Calculated properties

- O-covered Ir(111) (0.25 ML, fcc sites, 2×2), Si atom (in Br2Si; bonded to 2 Br, and to O and Ir of the surface) of reacted SiBr4 (split into Br2Si (on Ir and O) and 2 × Br (on Ir)), adsorption density 0.98 nm⁻²: r2SCAN+rVV10 (remark: other products may be lower) smallest bond length d(Si–Br) 2.23 Å, longest Si–Br bond length 2.36 Å, r(Si_ads–O_surf) 1.61 Å, r(Si_ads–Ir_surf) 2.33 Å, height relative to the topmost heavy atom of the surface before adsorption 0.9 Å